DFT results

crystal; symmetry; system; method; volume [Å³/atom]
KNbS3; R3m; +1.5% uniaxial strain along [0001]; PET-MAD-S 1.6+D3(BJ) (machine-learned potential); 23.5